[hybrid DFT (HSE06)] BaCu3V2O8(OH)2 [C2/m]: highest Cu on-site moment magnitude within atom-centered spheres = 0.77 μ_B
[hybrid DFT (HSE06)] Co2CrV3(PO4)6 [P1]: highest Co on-site moment magnitude within atom-centered spheres = 2.71 μ_B, highest Cr on-site moment magnitude within atom-centered spheres = 2.41 μ_B, highest V on-site moment magnitude within atom-centered spheres = 1.50 μ_B
[hybrid DFT (HSE06)] TlMoHBr6 [C2]: highest Mo on-site moment magnitude within atom-centered spheres = 2.08 μ_B, highest Tl on-site moment magnitude within atom-centered spheres = 0.18 μ_B
[hybrid DFT (HSE06)] K3InV2Cl9 [P-3m1]: highest V on-site moment magnitude within atom-centered spheres = 2.10 μ_B
[hybrid DFT (HSE06)] RbVCl2F [P4/mmm]: highest V on-site moment magnitude within atom-centered spheres = 2.24 μ_B
[hybrid DFT (HSE06)] CrF3 [R-3]: highest Cr on-site moment magnitude within atom-centered spheres = 2.44 μ_B [measured: CrF3 (R-3c): ordered moment 3 μB (for Cr, 4.2 K)]
[hybrid DFT (HSE06)] SrNi(CO3)2 [R-3]: highest Ni on-site moment magnitude within atom-centered spheres = 1.75 μ_B
[hybrid DFT (HSE06)] Ra3VO5 [I4/mcm]: highest V on-site moment magnitude within atom-centered spheres = 0.72 μ_B